First-principles data

compound	space group	system	method	energy at which optical absorption first reaches 10 per micrometre [eV]	589 nm reflectivity [%]	589 nm refractive index	optical constant k at λ = 589 nm	193 nm refractive index	optical constant k at λ = 193 nm	expt.
gamma-TeO2	-	under uniaxial strain of -1% in the [001] direction	DFT (r2SCAN)	3.859	15.45	2.295	0.000	2.232	1.327	unstrained TeO2 (P41212): refractive index = 2.27 (at 633 nm)
O4 S3 Te1 Zr4	I4mm	-	rev-vdW-DF2	2.019	37.47	4.043	0.655	1.958	1.762	-
tetragonal BaTiO3	-	-	MN15	5.737	12.78	2.113	0.000	2.914	0.479	refractive index = 2.4 (average)
SrAg2SnS3Se	P21	-	optPBE-vdW	2.048	29.67	3.303	0.518	1.803	1.944	-
Hf1 S2 Se4 Zr2	P3m1	-	PBEsol0	2.658	28.81	3.317	0.000	2.603	1.749	-
Hf1 O8 Si1 Sn2	Pmmn	-	DFT (r2SCAN)	4.965	11.39	2.019	0.000	2.490	0.540	-
As1 O6 Sb1 Sr1	P312	shear strain of +4.5% between the [1-100] and [0001] directions	DFT (r2SCAN)	4.905	9.091	1.863	0.000	1.864	0.540	-
Ba2 Lu2 O5	C2/m	-	DFT (r2SCAN)	4.708	11.51	2.027	0.000	2.470	0.848	-